First-principles data

Task: estimate the BEEF-vdW result for Al₃Ni₂Ru₄Ti₂Si (I4mm).
Answer: density of states within about 0.4 eV of the Fermi energy 0.391 states/eV per atom